DFT results

With transition-state theory on HSE06-D3(BJ)//r2SCAN+rVV10, we obtain for bis(acetylacetonato)dicarbonylruthenium adsorbed on a full inhibitor layer of (dimethylamino)trimethylsilane (bound by SiMe3(NMe2) + H* → SiC3H9* + C2H7N; 0.7 per nm²) on methylated amorphous SiO2 with 2.8 × 10¹⁴ Si-CH3/cm² and 1.4 × 10¹⁴ OH/cm² (SiOCH model) (lateral cell area: 1.45 nm²) (remark: not checked against measurements; one patch of a glass that a learned potential made; the slab may have a lower form; with estimated vibrations) an Arrhenius E_des for intact molecular desorption at 250 °C of 0.97 eV, a lg(k_des/s⁻¹), molecular desorption, T = 150 °C of 7.1, a lg(k_des/s⁻¹), molecular desorption, T = 250 °C of 9.3 and a lg(k_des/s⁻¹), molecular desorption, T = 350 °C of 10.8.
Calculations on the ligand redistribution WF6(g) + TiCl4(g) → WClF5(g) + TiCl3F(g) with ωB97M-V//ωB97X-D3(BJ) (remark: not checked against measurements) yield a singlet TS enthalpy at 298 K with respect to the isolated reactants (step 2 of 2) of 58.1 kJ/mol.